First-principles data

LDA run on AlGa₃N₂P₂ (No. 156), +2.4% biaxial strain in the (0001) plane, other dimensions held finished: density of states at the Fermi energy = 0.107 states/eV per atom
PBEsol run on scandium nitride (ScN) (No. 225) finished: density of states at the Fermi energy = 0.025 states/eV per atom